First-principles data

InHf₂C (112̄0) surface (R3m), 4.9 Å thick film by r²SCAN => surface energy 2.25 J/m^2
TaTiO₄ (010) surface (P2/c), 5.6 Å thick film by r²SCAN => surface energy 0.97 J/m^2
Y5PtZn4 (P4/mmm), (101) surface, 13.8 Å film by GGA-PBEsol => surface energy 1.39 J/m^2
InCu₃ (100) surface (I4/mmm), 3.8 Å thick film by GGA-PBEsol => surface energy 1.30 J/m^2
FePdOTe (101) surface (P4/nmm), 3.5 Å thick film by CHGNet 0.3.0 (machine-learned potential) (remark: doubtful: the cells may differ in a second way, such as a distortion that only some of them made, so their differences needn't come from the stated change) => surface energy 0.29 J/m^2
tetragonal MoO₂ (101) surface, 7.8 Å thick film by PET-OMat-S (machine-learned potential) => surface energy 1.40 J/m^2
BiMnCa₂O₆ (010) surface (C2/m), 5.6 Å thick film by r²SCAN+rVV10 (remark: not the ground state) => surface energy 0.87 J/m^2
Al₃Cu₂CoZrSc₂ (010) surface (Amm2), 17.0 Å thick film by HISS (remark: doubtful: it includes the strain energy of another functional's geometry) => surface energy 1.55 J/m^2
Bi₂AgS₃Cl (010) surface (P2₁/m), 7.9 Å thick film by PET-OMat-S (machine-learned potential) => surface energy 0.24 J/m^2
YTaN2O (Pnma), (110) surface, 9.2 Å film by r²SCAN => surface energy 1.94 J/m^2
AuAsTe (100) surface (P1̄), 11.8 Å thick film by GGA-PBEsol => surface energy 0.45 J/m^2
Zn₃Au₂Nb (101) surface (P4/mmm), 5.5 Å thick film by r²SCAN => surface energy 1.30 J/m^2
wurtzite CdSe (101̄0) surface (P6₃mc), 11.2 Å thick film by vdW-DF2 (remark: doubtful: it includes the strain energy of another functional's geometry) => surface energy 0.33 J/m^2
PtHfSi₂ (010) surface (Pmn2₁), 11.4 Å thick film by MACE-MPA-0 (machine-learned potential) => surface energy 1.70 J/m^2
AlCo₂Mo (110) surface (Fm3̄m), 10.3 Å thick film by EAM (force field) => surface energy 1.60 J/m^2
BiSc₅Se₄ (100) surface (Immm), 7.8 Å thick film by SevenNet-0 (machine-learned potential) => surface energy 0.68 J/m^2
Sc3Pt2Sn3 (P-62m), (10-10) surface, 12.8 Å film by SOGGA (remark: doubtful: it includes the strain energy of another functional's geometry) => surface energy 1.63 J/m^2
MgSe₂ (010) surface (C2/m), 8.9 Å thick film by MACE-MPA-0 (machine-learned potential) => surface energy 0.37 J/m^2
SrAuP (I41md), (100) surface, 10.7 Å film by r²SCAN => surface energy 0.95 J/m^2
Sn₂Pb₃Se₄Te (112̄0) surface (R3m), 6.5 Å thick film by LDA (remark: doubtful: it includes the strain energy of another functional's geometry) => surface energy 0.49 J/m^2
GaIn₄PAs₄ (010) surface (Cm), 4.2 Å thick film by r²SCAN+rVV10 => surface energy 0.60 J/m^2
Sn₃Pt₇ (100) surface (C2/m), 7.6 Å thick film by r²SCAN+SOC => surface energy 0.97 J/m^2
Ga₂MoTi₃ (110) surface (P4/mmm), 11.3 Å thick film by r²SCAN-L (remark: doubtful: it includes the strain energy of another functional's geometry) => surface energy 1.82 J/m^2
IrSiTe (100) surface (P2₁/c), 5.8 Å thick film by revTPSS (remark: doubtful: it includes the strain energy of another functional's geometry) => surface energy 0.92 J/m^2